crystal & symmetry & system & theory & remark & result \\
\hline
C$_{4}$MoSiTi$_{2}$ & P3m1 & - & PBEsol+DMFT & - & largest lasting magnetic moment of any d shell in the paramagnetic regime 0.203 Bohr magnetons; largest instantaneous d-shell magnetic moment 1.722 Bohr magnetons; effective mass enhancement 1.167 \\
Cu$_{2}$Fe & Fmmm & (001) biaxial strain, ε = +1.5% & PBEsol+DMFT & not the ground state & largest lasting magnetic moment of any d shell in the paramagnetic regime 2.117 Bohr magnetons; largest instantaneous d-shell magnetic moment 2.485 Bohr magnetons \\
MoMnTe4 & P-3m1 & - & PBEsol+DMFT & - & largest lasting magnetic moment of any d shell in the paramagnetic regime 3.116 Bohr magnetons; largest instantaneous d-shell magnetic moment 3.350 Bohr magnetons \\
CuNi$_{3}$P$_{4}$Sr$_{2}$ & P-4m2 & - & PBEsol+DMFT & - & largest lasting magnetic moment of any d shell in the paramagnetic regime 0.143 Bohr magnetons; largest instantaneous d-shell magnetic moment 1.005 Bohr magnetons; effective mass enhancement 1.276 \\